Simulation summary

[DD-RSH-CAM] alpha-N4Si3, substitutional carbon on the nitrogen site, on the 2a site with 3 Si neighbours at a mean 1.73 Å (remark: this method missed its lab check): highest stable defect charge state = 1 e, lowest stable charge state = -1 e
[harmonic transition-state theory on RPBE//rev-vdW-DF2] *CH2CH2OH → *CH2CHOH + *H over Ir(111): log₁₀ of the forward rate constant k_f (s⁻¹) at 200 °C = 9.4, log₁₀ of the forward rate constant k_f (s⁻¹) at 300 °C = 10.2, log₁₀ of the forward rate constant k_f (s⁻¹) at 400 °C = 10.7, log10 k_b (s⁻¹ per site, unit coverages) at 300 °C = 8.6
[r2SCAN] Ni2Al3 in P-3m1, interstitial O, most stable site, O next to 4 Al, host Ni displaced off the lattice sites, O taken from O2 gas (remark: not checked against measurements): heat of solution without zero-point correction = -2.58 eV, solution energy E_sol including zero-point energy = -2.56 eV
[r2SCAN] C11b WSi2 with P substituted on W sites at the (103)[010] symmetric tilt grain boundary, most stable site, one solute atom per 1.00 nm²: shortest P-Si distance from the solute = 2.26 Å, shortest P-W distance from the solute = 2.62 Å, Q_Bader(P solute) = -1.39 e, P solute Voronoi volume = 13.9 Å^3
[ωB97M-V//ωB97X-D3(BJ)] e + TiOI → I + TiO+ + 2e (dissociative ionization, gas phase) (remark: not checked against measurements): minimum energy thermochemically required for the reaction at 0 K = 10.06 eV
[transition-state theory on ωB97M-V//r2SCAN+rVV10] hydroxylated α-cristobalite SiO2(101) surface with a single-silanol density of 4.9 OH/nm², etch step (*NH)(*O)2SiF + HF(g) → (*O)2SiF2···*NH2 (HF adding across the Si-N back bond; NH in place of one of the site's O neighbours), 1.63 nm² cell (remark: r2SCAN+rVV10 missed its lab check on barriers): log10 r (r in s⁻¹ per free site) from the gas phase at 1 Torr, 25 °C = -9.0, log10 r (r in s⁻¹ per free site) from the gas phase at 1 Torr, 250 °C = -4.1, log10 r (r in s⁻¹ per free site) from the gas phase at 1 Torr, 600 °C = -1.5, log10 of the rate constant (s⁻¹) from the adsorbed state at 25 °C = -5.1, log10 of the rate constant (s⁻¹) from the adsorbed state at 250 °C = 2.4, log10 of the rate constant (s⁻¹) from the adsorbed state at 600 °C = 6.4
[HSE06] nickel adatom on free-standing single-layer 1T-ZrS2 (remark: not checked against measurements): binding energy of the free neutral atom to the sheet (positive if bound) = 3.17 eV
[r2SCAN on r2SCAN+rVV10 geometries] amorphous Al2O3 surface at a coverage of 7.2 OH per nm², reacted CF3COOH (split into C2F3O2 (on Al) and H (on O)), coverage 0.90 per nm² (remark: one small patch, and a learned potential made the glass; the surface is metastable, as it has a lower form; other products may be lower): adsorbate-induced vacuum level shift relative to the adsorbate-free surface = 0.12 eV
[r2SCAN] amorphous In-Ga-Zn oxide (In:Ga:Zn = 2:2:1), O atom (bonded to 1 In, 2 Ga and 1 Zn; 3.89 Å from the defect) at interstitial H (charge -1; as a hydroxyl; nearest metals Zn at 2.5 Å, In at 2.7 Å, In at 2.8 Å, Ga at 2.9 Å and Zn at 2.9 Å) (remark: not checked against measurements; a learned potential made the glass; it may ionize in a larger cell; metals trap two of the electrons, and in HSE06 such forms are almost never as stable as charge +1; includes a lasting rearrangement of the glass; without the cell's charged background, about 0.2 eV higher per unit of positive charge; with the core hole its sign may differ): initial-state O 1s binding energy relative to the average for oxygen in the defect-free film = 0.43 eV, O 1s BE shift (initial state only, same atom, defective minus pristine) = 0.20 eV
[PBEsol on r2SCAN geometries] GaN in P63mc, Sb replacing Ga at the I_1 fault, (0001) plane,, charge 0 (remark: not checked against measurements; a lower structure may be missing): segregation energy at the site closest to the fault plane (negative = bound) = -0.003 eV
[RPBE//rev-vdW-DF2] rock-salt VC in Fm-3m (remark: not checked against measurements): heat of formation at 298 K from harmonic phonons = -0.436 eV atom⁻¹
[transition-state theory on r2SCAN+rVV10] a-HfO2 with a surface OH coverage of 6.7 per nm², reaction O-H* + HfCl4 → O-HfCl3* + HCl at a full inhibitor layer of aniline (bound by aniline + OH* → C6H6N* + H2O; 4.2 per nm²), 1.19 nm² cell, gas at 10 Pa (remark: not checked against measurements; one patch of a glass that a learned potential made; with estimated vibrations): log10 of the site-normalized net reaction rate in s⁻¹ at 150 °C, with competing channels neglected = -7.8, log10 of the site-normalized net reaction rate in s⁻¹ at 250 °C, with competing channels neglected = -6.7, log10 of the site-normalized net reaction rate in s⁻¹ at 350 °C, with competing channels neglected = -6.0
[RPBE ΔSCF on r2SCAN+rVV10 geometries] bare Pt(111) surface, O atom (bonded to 3 Pt of the surface) of the adsorbed product of the step MoO2Cl2 → MoOCl2* + O*, coverage 0.94 per nm² (remark: not checked against measurements; the program warned about the relaxation's electronic state; the product may have lower forms): O 1s binding energy shift relative to O bonded to Mo in gas-phase MoO2Cl2 (work function of the adsorbate-free surface added) = -2.68 eV
[RPBE + harmonic transition-state theory on rescaled r2SCAN geometries and vibrations] Al2Cu in I4/mcm, argon interstitial migration, in the slowest direction, within the (001) plane (remark: not checked against measurements; the small cell strains the interstitial, raising its energy; the small cell strains the saddle, raising its energy; one saddle of the network is mostly a move of host atoms, with an assumed prefactor; most of the impurity would be trapped at vacancies, so a measured diffusivity would be lower): log10 diffusivity (m²/s, T = 100 °C) = -27.7, log10 diffusivity (m²/s, T = 400 °C) = -18.3, log10 diffusivity (m²/s, T = 800 °C) = -13.9, diffusion activation energy Q (from the slope of the Arrhenius plot at 400 °C) = 1.56 eV, log10 of the diffusion pre-exponential factor D_0 (m²/s) at 400 °C = -6.6
[ωB97X-D3(BJ)] gaseous Se(vinyl)2⁺, doublet, cation of: divinylselenium: charge on the Se atom from Hirshfeld population analysis (HPA) = 0.48 e, Hirshfeld charge on each vinyl ligand = 0.26 e, Hirshfeld spin population ρ_spin(Se) = 0.55, Hirshfeld spin population on each vinyl ligand = 0.23
[r2SCAN+rVV10] tetragonal P42/nmc HfO2 with Al and Nb substituting 3.12% and 3.12% of the cations, respectively, stress-free, one quasi-random Hf30AlNbO64 cell (remark: not checked against measurements; the tetragonal cell is distorted, and is tetragonal only on average; the cell is held, and may deform if free): average ion-clamped dielectric constant ε_∞ = 4.74